Calculated properties

1. α-gallium oxide in R-3c, carriers: electrons: a model fitted to full electron-phonon transport (PBEsol, on bands fitted to HSE06's) n-type PF_max (averaged over directions, model fitted to full electron-phonon matrix elements) 5.8 μW/(cm K²)
2. IrKTe2 in R-3m, carriers: electrons: a model fitted to full electron-phonon transport (PBEsol, on bands fitted to HSE06's, with spin-orbit coupling) n-type PF_max (averaged over directions, model fitted to full electron-phonon matrix elements) 49 μW/(cm K²)
3. KSnSb in P63mc, carriers: electrons: a model fitted to full electron-phonon transport (PBEsol, on bands fitted to HSE06's, with spin-orbit coupling) n-type PF_max (averaged over directions, model fitted to full electron-phonon matrix elements) 40 μW/(cm K²)
4. ordered Cd0.5Zn0.5Se0.5S0.5 in R3m: a model fitted to full electron-phonon transport (PBEsol, on bands fitted to HSE06's) n-type PF_max (averaged over directions, model fitted to full electron-phonon matrix elements) 4.7 μW/(cm K²)
5. barium diselenide (BaSe2) in C2/c: a model fitted to full electron-phonon transport (PBEsol, on bands fitted to HSE06's) (remark: not converged) n-type PF_max (averaged over directions, model fitted to full electron-phonon matrix elements) 3.0 μW/(cm K²)
6. zinc-blende gallium arsenide, carriers: both: a model fitted to full electron-phonon transport (PBEsol, on bands fitted to HSE06's) n-type PF_max (averaged over directions, model fitted to full electron-phonon matrix elements) 30 μW/(cm K²)
7. cadmium phosphorus triselenide (Cd2P2Se6) in R-3: a model fitted to full electron-phonon transport (PBEsol, on bands fitted to HSE06's) n-type PF_max (averaged over directions, model fitted to full electron-phonon matrix elements) 7.0 μW/(cm K²)
8. 2H-MoS2 in P63/mmc, carriers: electrons: a model fitted to full electron-phonon transport (PBEsol, on bands fitted to HSE06's, with spin-orbit coupling) n-type PF_max (averaged over directions, model fitted to full electron-phonon matrix elements) 59 μW/(cm K²)
9. ScTlSe2 in R-3m, carriers: electrons: a model fitted to full electron-phonon transport (PBEsol, on bands fitted to HSE06's, with spin-orbit coupling) n-type PF_max (averaged over directions, model fitted to full electron-phonon matrix elements) 7.9 μW/(cm K²)
10. Li2PrGaS4 in I-42m, carriers: electrons: a model fitted to full electron-phonon transport (PBEsol, on bands fitted to HSE06's) n-type PF_max (averaged over directions, model fitted to full electron-phonon matrix elements) 5.3 μW/(cm K²)
11. Cd2MgPrCsS5 in P3m1, carriers: electrons: a model fitted to full electron-phonon transport (PBEsol, on bands fitted to HSE06's) n-type PF_max (averaged over directions, model fitted to full electron-phonon matrix elements) 2.3 μW/(cm K²)
12. 2H-molybdenum diselenide in P63/mmc: a model fitted to full electron-phonon transport (PBEsol, on bands fitted to HSE06's, with spin-orbit coupling) n-type PF_max (averaged over directions, model fitted to full electron-phonon matrix elements) 34 μW/(cm K²)
13. ZnPtS2 in P42/mmc, carriers: both: a model fitted to full electron-phonon transport (PBEsol, on bands fitted to HSE06's) n-type PF_max (averaged over directions, model fitted to full electron-phonon matrix elements) 28 μW/(cm K²)
14. palladium dioxide (PdO2) in P-3m1, carriers: electrons: a model fitted to full electron-phonon transport (PBEsol, on bands fitted to HSE06's) n-type PF_max (averaged over directions, model fitted to full electron-phonon matrix elements) 47 μW/(cm K²)
15. AgBS2 in I-42d, carriers: both: a model fitted to full electron-phonon transport (PBEsol, on bands fitted to HSE06's, with spin-orbit coupling) n-type PF_max (averaged over directions, model fitted to full electron-phonon matrix elements) 9.5 μW/(cm K²), peak directionally averaged thermoelectric power factor for holes, predicted by a model fit to full matrix elements 26 μW/(cm K²)
16. alpha-GaO(OH) in Pnma, carriers: electrons: a model fitted to full electron-phonon transport (PBEsol, on bands fitted to HSE06's) n-type PF_max (averaged over directions, model fitted to full electron-phonon matrix elements) 4.2 μW/(cm K²)
17. zinc-blende Sn0.5Si0.5, carriers: electrons: a model fitted to full electron-phonon transport (PBEsol, on bands fitted to HSE06's, with spin-orbit coupling) (remark: not converged) n-type PF_max (averaged over directions, model fitted to full electron-phonon matrix elements) 82 μW/(cm K²)
18. BeZn2HgSe4 in I-42m, carriers: electrons: a model fitted to full electron-phonon transport (PBEsol, on bands fitted to HSE06's) n-type PF_max (averaged over directions, model fitted to full electron-phonon matrix elements) 5.5 μW/(cm K²)
19. Ga2ZnGeAs4 in I-42m, carriers: electrons: a model fitted to full electron-phonon transport (PBEsol, on bands fitted to HSE06's) n-type PF_max (averaged over directions, model fitted to full electron-phonon matrix elements) 35 μW/(cm K²)
20. PbTl2Rb2O6 in C2/m: a model fitted to full electron-phonon transport (PBEsol, on bands fitted to HSE06's) n-type PF_max (averaged over directions, model fitted to full electron-phonon matrix elements) 2.6 μW/(cm K²)
21. copper aluminum disulfide (CuAlS2) in P-4m2, carriers: electrons: a model fitted to full electron-phonon transport (PBEsol, on bands fitted to HSE06's) n-type PF_max (averaged over directions, model fitted to full electron-phonon matrix elements) 8.6 μW/(cm K²)
22. calcium gallate (CaGa2O4) in Fd-3m, carriers: electrons: a model fitted to full electron-phonon transport (PBEsol, on bands fitted to HSE06's) n-type PF_max (averaged over directions, model fitted to full electron-phonon matrix elements) 4.4 μW/(cm K²)
23. ordered BaSn2Te2.5Se0.5 in P-3m1, carriers: both: a model fitted to full electron-phonon transport (PBEsol, on bands fitted to HSE06's, with spin-orbit coupling) n-type PF_max (averaged over directions, model fitted to full electron-phonon matrix elements) 6.6 μW/(cm K²), peak directionally averaged thermoelectric power factor for holes, predicted by a model fit to full matrix elements 7.2 μW/(cm K²)
24. cubic BAs in F-43m, carriers: electrons: a model fitted to full electron-phonon transport (PBEsol, on bands fitted to HSE06's, with spin-orbit coupling) n-type PF_max (averaged over directions, model fitted to full electron-phonon matrix elements) 180 μW/(cm K²)